Simulation summary

Calculations on trigonal Al2AsGa2Sb3 [P3m1, #156] with PET-MAD-S 1.6 (machine-learned potential) (remark: doubtful: the cell and its end members may not have kept one structure) yield an energy of mixing from GaAlSb2 and GaAlAs2 in the P3m1 structure of 16.14 meV/atom.